Calculated properties

Compound, Space group, System, Functional, Remark, Result
Ba2LaTi2O7, I4/mmm, "neutral O vacancy (site 2 of 3), 24-atom cell", PBEsol, -, density of states within about 0.4 eV of the Fermi energy 0.320 states/eV per atom
melilite-type Ba2CuGe2O7, -, "(100)-oriented surface, 8.5 Å film", HISS, -, computed energy gap 3.08 eV
InCu3Ga4O8, "Pmm2, no. 25", "Vac_Ga^0 center (site 1 of 2), 32-atom cell", HSE06, "doubtful: a hybrid seldom loses a moment, so this one has probably kept a false state from its start", computed maximum gap around the Fermi energy 1.484 eV; computed gap between the highest occupied and lowest unoccupied levels 0.000 eV; total magnetic moment per cell 0.000 Bohr magnetons; maximum local spin moment 0.000 Bohr magnetons
VMo2, Cmcm, "(010) surface, 6.5 Å film", r2SCAN, -, average nearest-neighbor distance 2.633 Å; distance between the top and bottom atomic planes of the slab 4.359 Å; shortest interatomic distance 2.622 Å